DFT results

amorphous InGaZnO4 (cooled at 270 K/ps), O atom (bonded to 1 In and 2 Ga; to 2 In and 1 Ga without the defect; 3.05 Å from the defect) at interstitial H (charge -1; as H on metal; nearest metals In at 1.8 Å, Zn at 2.1 Å, In at 2.8 Å, Ga at 3.1 Å and Zn at 3.3 Å); r2SCAN meta-GGA (remark: such values missed their lab check; a learned potential made the glass; usually not the lowest form at this charge; includes a lasting rearrangement of the glass); nuclear quadrupole coupling constant C_Q of ¹⁷O: 5.05 MHz; electric field gradient asymmetry parameter: 0.53